{"formula": "Pt3TcO6", "sg": "Cmmm", "case": "under biaxial strain of +1.5% in the (010) plane", "xc": "rev-vdW-DF2", "volume [Å3/atom]": 12}